| compound | system | theory | remark | lower bound on log₁₀(r_Mo,ox/r_HfO₂) for oxidized Mo at 150 °C | upper limit of log10 of the uptake rate on oxidized Mo over that on HfO₂ at 150 °C |
|---|---|---|---|---|---|
| model Mo native-oxide surface (amorphous MoO₃, 4.1 OH sites/nm²) with respect to amorphous HfO₂ (6.7 OH sites/nm²) | initial uptake of tetrakis(dimethylamido)hafnium after the inhibitor trimethoxy(propyl)silane (100 Pa; a full layer wherever it stays), precursor supplied at 10 Pa | transition-state theory on HSE06-D3(BJ)//r2SCAN+rVV10 (no better than guessing on published processes) | r2SCAN+rVV10 missed its lab check on sticking probabilities; first steps on ideal surfaces, not a film's selectivity; one patch of a glass that a learned potential made; the limits are for a further step that takes 1 s or no time; this approach missed its lab check on selectivity; uptake on oxidised Mo is rough | 16.9 | 28.9 |